{"formula": "interface of InAs0.625Sb0.375 with GaSb grown on Al0.1875Ga0.8125Sb(001)", "xc": "HSE06 with spin–orbit coupling", "remark": "a layer has next to no gap", "conduction band step from InAs0.625Sb0.375 to GaSb [eV]": 0.722, "valence band step from GaSb to InAs0.625Sb0.375 [eV]": -0.177, "calculated bandgap of InAs0.625Sb0.375 [eV]": 0.022, "calculated bandgap of GaSb [eV]": 0.566}
{"formula": "interface of LaGa0.75In0.25O3 with K0.5Ag0.5NbO3 grown on LaGa0.75In0.25O3(001)", "xc": "a dielectric-dependent hybrid with spin–orbit coupling", "remark": "this method failed a lab check: barrier for electrons", "conduction band step from LaGa0.75In0.25O3 to K0.5Ag0.5NbO3 [eV]": -2.368}
{"formula": "interface of In0.9375Ga0.0625As0.5P0.4375Sb0.0625 with InAs grown on InAs(001)", "xc": "HSE06 with spin–orbit coupling", "conduction band step from In0.9375Ga0.0625As0.5P0.4375Sb0.0625 to InAs [eV]": -0.163, "valence band step from InAs to In0.9375Ga0.0625As0.5P0.4375Sb0.0625 [eV]": -0.002, "calculated bandgap of In0.9375Ga0.0625As0.5P0.4375Sb0.0625 [eV]": 0.465, "calculated bandgap of InAs [eV]": 0.300}
{"formula": "interface of In0.75Ga0.25P with In0.75Al0.25P grown on GaAs(001)", "xc": "HSE06 with spin–orbit coupling", "conduction band step from In0.75Ga0.25P to In0.75Al0.25P [eV]": 0.263, "valence band step from In0.75Al0.25P to In0.75Ga0.25P [eV]": 0.124, "calculated bandgap of In0.75Ga0.25P [eV]": 1.615, "calculated bandgap of In0.75Al0.25P [eV]": 2.002}
{"formula": "In0.125Ga0.875As/GaAs0.875Sb0.125 on GaAs(001)", "xc": "HSE06 with spin–orbit coupling", "conduction band step from In0.125Ga0.875As to GaAs0.875Sb0.125 [eV]": 0.115, "valence band step from GaAs0.875Sb0.125 to In0.125Ga0.875As [eV]": -0.148, "calculated bandgap of In0.125Ga0.875As [eV]": 1.089, "calculated bandgap of GaAs0.875Sb0.125 [eV]": 1.057}
{"formula": "interface of In0.6875Ga0.3125P with In0.1875Ga0.8125As0.25P0.75 grown on GaAs(001)", "xc": "HSE06 with spin–orbit coupling", "conduction band step from In0.6875Ga0.3125P to In0.1875Ga0.8125As0.25P0.75 [eV]": 0.253, "valence band step from In0.1875Ga0.8125As0.25P0.75 to In0.6875Ga0.3125P [eV]": -0.113, "calculated bandgap of In0.6875Ga0.3125P [eV]": 1.670, "calculated bandgap of In0.1875Ga0.8125As0.25P0.75 [eV]": 1.809}
{"formula": "AlAs0.125P0.75Sb0.125/Si0.125Ge0.75Sn0.125 on GaAs(110)", "xc": "HSE06 with spin–orbit coupling", "remark": "this method failed a lab check: barrier for electrons", "conduction band step from AlAs0.125P0.75Sb0.125 to Si0.125Ge0.75Sn0.125 [eV]": 0.131}
{"formula": "InAs/AlAs0.125P0.1875Sb0.6875 on InAs(001)", "xc": "HSE06 with spin–orbit coupling", "conduction band step from InAs to AlAs0.125P0.1875Sb0.6875 [eV]": 1.006, "valence band step from AlAs0.125P0.1875Sb0.6875 to InAs [eV]": -0.067, "calculated bandgap of InAs [eV]": 0.300, "calculated bandgap of AlAs0.125P0.1875Sb0.6875 [eV]": 1.239}
{"formula": "interface of In0.1875Al0.8125As with Ge grown on Ge(110)", "xc": "HSE06 with spin–orbit coupling", "remark": "this method failed a lab check: barrier for electrons", "conduction band step from In0.1875Al0.8125As to Ge [eV]": -0.083}
{"formula": "interface of In0.375Al0.4375Ga0.1875As0.5625Sb0.4375 with InAs grown on InAs(110)", "xc": "HSE06 with spin–orbit coupling", "conduction band step from In0.375Al0.4375Ga0.1875As0.5625Sb0.4375 to InAs [eV]": -0.733, "valence band step from InAs to In0.375Al0.4375Ga0.1875As0.5625Sb0.4375 [eV]": 0.175, "calculated bandgap of In0.375Al0.4375Ga0.1875As0.5625Sb0.4375 [eV]": 0.858, "calculated bandgap of InAs [eV]": 0.300}
{"formula": "interface of Hg0.3125Mg0.6875S with ZnS0.0625Se0.9375 grown on GaAs(001)", "xc": "HSE06 with spin–orbit coupling", "conduction band step from Hg0.3125Mg0.6875S to ZnS0.0625Se0.9375 [eV]": 0.491, "valence band step from ZnS0.0625Se0.9375 to Hg0.3125Mg0.6875S [eV]": -0.745, "calculated bandgap of Hg0.3125Mg0.6875S [eV]": 2.594, "calculated bandgap of ZnS0.0625Se0.9375 [eV]": 2.340}
{"formula": "interface of In0.1875Al0.375Ga0.4375N with GaN grown on GaN(0001)", "xc": "HSE06 with spin–orbit coupling", "conduction band step from In0.1875Al0.375Ga0.4375N to GaN [eV]": 0.097, "calculated bandgap of In0.1875Al0.375Ga0.4375N [eV]": 3.201, "calculated bandgap of GaN [eV]": 3.223}